HSE gives a vacant oxygen site in alpha-quartz GeO₂ (charge +1, spin 1/2, about C1 symmetry, nucleus: Ge with 3 O at 1.76 to 1.77 Å, with the most spin) (remark: this charge is never the stable one) a ⁷³Ge quadrupolar coupling constant of -8.54 MHz, a quadrupolar asymmetry parameter ηQ of 0.61, a spin density integrated over the atom's Voronoi cell of 0.616 electrons, an integrated s spin density inside the atomic PAW sphere of 0.180 electrons, a local p-channel spin population (PAW-sphere projection) of 0.189 electrons and an integrated d spin density inside the atomic PAW sphere of 0.009 electrons.
r2SCAN on HSE06 geometries predicts that Ge on Si's site next to interstitial O in α-quartz SiO2 (P3221) (charge +1, spin 1/2, about C1 symmetry, nucleus: Ge with 4 O at 1.69 to 1.93 Å, part of the defect, 1.93 Å from the atom with the most spin) has a ⁷³Ge quadrupolar coupling constant of -84.3 MHz and a spin density integrated over the atom's Voronoi cell of -0.004 electrons.
DD-PBE0 on HSE06 geometries gives a vacant aluminum site complexed with a germanium-on-aluminum substitution in α-Al₂O₃ (charge +1, spin 3/2, about C3 symmetry, nucleus: Ge with 6 O at 1.86 to 1.94 Å, part of the defect, 3.82 Å from the atom with the most spin) (remark: a state with opposed spins is lower; the ground state is unsure) a ⁷³Ge quadrupolar coupling constant of -6.37 MHz and a spin density integrated over the atom's Voronoi cell of 0.000 electrons.
PBEsol on HSE06 geometries gives a germanium-on-aluminum substitution in AlN (charge 0, spin 1/2, about Cs symmetry, nucleus: Ge with 4 N at 1.97 to 2.00 Å, part of the defect and with the most spin) (remark: this charge is never the stable one) a ⁷³Ge quadrupolar coupling constant of 7.97 MHz and a spin density integrated over the atom's Voronoi cell of 0.232 electrons.